First-principles data

gas-phase dissociative electron attachment e⁻ + Mn(OH)(hfac) → Mn(hfac)⁻ + OH, hfac: hexafluoroacetylacetonato | r2SCAN-D4//ωB97X-D3(BJ) (remark: not checked against measurements) | thermochemical onset at 0 K: 2.09 eV